| compound | symmetry | functional | result |
|---|---|---|---|
| hexagonal Ga₂Ni₃Sc | P6₃/mmc | DFT-r2SCAN | NN Ni–Ga separation 2.39 Å; NN Sc–Ni separation 2.71 Å |
| orthorhombic NiNbB₂ | Pnma | DFT-r2SCAN | minimum B–B interatomic distance 1.81 Å; NN Ni–B separation 2.01 Å; NN Nb–B separation 2.40 Å |
| SnB2O3F2 | P31m | DFT-r2SCAN | NN B–F separation 1.41 Å; NN B–O separation 1.47 Å; NN Sn–O separation 2.27 Å |
| rhombohedral Pt₂CaSr₇O₁₂ | R32 | DFT-r2SCAN | NN Pt–O separation 2.06 Å; NN Ca–O separation 2.35 Å; NN Sr–O separation 2.44 Å |
| trigonal InGeTe₃ | P3̄1m | r2SCAN+rVV10 | minimum Ge–Ge interatomic distance 2.41 Å; NN Ge–Te separation 2.58 Å; NN In–Te separation 3.01 Å |
| double perovskite UZnBa₂O₆ | - | DFT-r2SCAN | NN U–O separation 2.08 Å; NN Zn–O separation 2.12 Å; NN Ba–O separation 2.97 Å |
| orthorhombic SiSeS | Ima2 | r2SCAN+rVV10 | NN Si–S separation 2.14 Å; NN Si–Se separation 2.27 Å |
| La7AgMn8O24 | Pm-3m | r2SCAN+U | NN Mn–O separation 1.93 Å; NN La–O separation 2.64 Å; NN Ag–O separation 2.85 Å |
| orthorhombic BeLi₂Cl₄ | Pnma | DFT-r2SCAN | NN Be–Cl separation 2.00 Å; NN Li–Cl separation 2.50 Å |
| monoclinic MoGdO₄Cl | C2/m | DFT-r2SCAN | NN Mo–O separation 1.74 Å; NN Gd–O separation 2.33 Å; NN Gd–Cl separation 2.74 Å |
| rhombohedral PrKTe₂ | R3̄m | r2SCAN+rVV10 | NN Pr–Te separation 3.21 Å; NN K–Te separation 3.50 Å |
| monoclinic Mo₂MgBa₃O₉ | C2 | r2SCAN+U | NN Mo–O separation 1.88 Å; NN Mg–O separation 2.07 Å; NN Ba–O separation 2.81 Å |